Computed values

We ran r2SCAN meta-GGA on the (100) YSc2ZrSb2 surface (space group I4mm) (t_film = 4.2 Å) and found that its E_surf is 1.25 J/m^2.

When the (11-20) Sm2CN2O2 surface (space group P-3m1) (t_film = 9.5 Å) is calculated with DFT (PBEsol), the maximum atom-resolved spin moment is 4.950 Bohr magnetons.

We ran PBE0-1/3 on substitutional Se on the Si site in zinc silicate phase II (substituted fraction x = 1/6) and found that its calculated largest energy gap near the Fermi level is 3.924 eV and its calculated occupied-unoccupied gap is 3.924 eV. As measured, undoped Zn2SiO4 (willemite, R-3) has a band gap of 5.4 eV.

We ran r2SCAN meta-GGA on the (110) Y2SbTe surface (space group P4/mmm) (t_film = 12.2 Å) and found that its average nearest-neighbor distance is 3.018 Å, its slab thickness between the outermost nuclei is 9.621 Å and its shortest interatomic distance is 2.940 Å.

We ran r²SCAN+rVV10 on the (110) V2CoPd surface (space group P4/mmm) (t_film = 5.5 Å) and found that its work function is 4.53 eV.

When a (001) slab of CrAl12 (thickness ~8 Å, Ga replacing the outermost Al atoms) is calculated with DFT (PBEsol), the work function is 4.25 eV.

We ran DFT (PBEsol) on Co2IrPdSi2 (space group P-4m2) and found that its D(E) averaged from about 0.4 eV below to about 0.4 eV above EF is 0.959 states/eV per atom.

When neutral interstitial F in GaB4P5 (space group Imm2) (30-atom host supercell, chemical potentials taken from the elemental phases) is calculated with HSE06 hybrid DFT (remark: doubtful: it includes the strain energy of another functional's geometry), the formation enthalpy is 0.84 eV.

When the (11-20) KNaPH surface (space group P3m1) (t_film = 9.9 Å) is calculated with DFT-LDA, the valence band maximum below the vacuum level is 3.27 eV.

When the (11-20) surface of LiBa2CuP2 (space group P-6m2) (6.4 Å film) is calculated with HISS, the valence band maximum below the vacuum level is 3.36 eV.

When the (11-20) SrCaZn2Si2 surface (space group P-3m1) (t_film = 4.2 Å) is calculated with r2SCAN meta-GGA, the average nearest-neighbor distance is 2.637 Å, the slab thickness between the outermost nuclei is 3.719 Å and the shortest interatomic distance is 2.409 Å.

We ran DFT (PBEsol) on the (001) surface of V2Pd3 (space group Cmcm) (4.3 Å film) and found that its E_surf is 1.92 J/m^2.

When substitutional Al on the Si site (next to 4 Co and 6 Si) in MoRuCoSi3 (space group R3m) (substituted fraction x = 1/18) is calculated with HSE06 hybrid DFT, the D(E) averaged from about 0.4 eV below to about 0.4 eV above EF is 0.259 states/eV per atom.

We ran HSE06 hybrid DFT on a (010) film of AcLaS4 (about 8 Å thick (on the ordered crystal's own axes), with Lu for the outermost Ac) and found that its valence band maximum below the vacuum level is 5.23 eV.

When Al substituting for Cd (site 2 of 2) in CdZn2S3 (space group Cm) (1 in 6) is calculated with r2SCAN meta-GGA, the energy of substitution is 0.42 eV.

When BaLaCo2O5 (space group P4/mmm) is calculated with SevenNet-l3i5 (machine-learned potential), the V/N is 13.7 Å^3/atom.